Simulation summary

HSE12 gives Ni7Ge (Fm-3m) a density of states within about 0.2 eV of the Fermi energy of 0.371 states/eV per atom, a near-EF spin polarization of -45.16 % and a maximum local spin moment of 0.940 μ_B.
BEEF-vdW gives SnPb2SiAs4 (I-4) an enthalpy of formation of 0.06 eV atom⁻¹.